Within transition-state theory on ωB97M-V//r2SCAN+rVV10, the reaction O-[C5H13O2Si]* + Hf(MeCp)2Me(OMe) → O-Hf(MeCp)2(OMe)* + [C5H13O2Si]Me (Hf(MeCp)2Me(OMe) = methoxo(methyl)bis(methylcyclopentadienyl)hafnium) at a full inhibitor layer of trimethoxy(propyl)silane (bound by Si(nPr)(OMe)3 + H* → SiC5H13O2* + CH4O; 2.8 per nm²), less one molecule per cell, on non-crystalline SiO2 with 4.1 surface OH groups per square nanometer (in-plane cell area 1.45 nm², pressure of the gas 10 Pa) (remark: not checked against measurements; a spectator ligand has slipped on or left its metal; an unconfirmed saddle; one patch of a glass that a learned potential made; the separated products may be too high; the slab has a lower form; with estimated vibrations) is found to have a log10(net TOF / s⁻¹) at 150 °C, without competing reactions of -20.6, a log10(net TOF / s⁻¹) at 250 °C, without competing reactions of -17.2 and a log10(net TOF / s⁻¹) at 350 °C, without competing reactions of -14.9. The reaction Si-H* + Hacac → Si-acac* + H2 (Hacac = acetylacetone (enol)) on dimerized Si(100)-(2×1) surface saturated with one H atom per dimer atom (in-plane cell area 1.18 nm², pressure of the gas 10 Pa) was studied in transition-state theory on HSE06-D3(BJ)//r2SCAN+rVV10 (remark: r2SCAN+rVV10 missed its lab check on sticking probabilities; a higher saddle may lie on the way), where its log10(net TOF / s⁻¹) at 150 °C, without competing reactions equals -11.6, its log10(net TOF / s⁻¹) at 250 °C, without competing reactions equals -9.5, its log10(net TOF / s⁻¹) at 350 °C, without competing reactions equals -8.0 and its log10(net TOF / s⁻¹) at 450 °C, without competing reactions equals -6.9.